Simulation summary

At the BLYP level, the (10-10) surface of NiAs-type CrSe (P63/mmc) (6.5 Å film) (remark: not the ground state) shows a magnetization M of 2.0 μ_B/atom.
At the optB88-vdW level, Sb$_\text{In}^{×}$ in InBNSb (R3m, #160) (28-atom cell, μ$_i$ = μ$_i$(pure element)) (remark: doubtful: it includes the strain energy of another functional's geometry) shows a formation enthalpy of 2.3 eV.
According to rev-vdW-DF2, Mo$_\text{Te}^{×}$ in TaMoSe$_3$Te (P3m1, #156) (24-atom cell, μ$_i$ = μ$_i$(pure element)) has a formation enthalpy of 2.3 eV.
At the PET-OMat-S (machine-learned potential) level, SnGe$_3$Si$_4$C$_8$ (R3m, #160) shows a mean atomic volume of 12 Å^3/atom.